First-principles data

At the DD-PBE0 on HSE06 geometries level, the K_i–Ga_Si pair in alpha-quartz SiO2 (charge +1, spin 1/2, about C1 symmetry, nucleus: K with 8 O at 2.42 to 3.07 Å, part of the defect, 3.27 Å from the atom with the most spin) (remark: HSE06, which gave the structure, may spread the hole too far; the isotropic part lacks core polarization) shows an isotropic ³⁹K hyperfine coupling a of -0.19 MHz and an axial ³⁹K hyperfine coupling b (A∥ = a + 2b) of 0.07 MHz.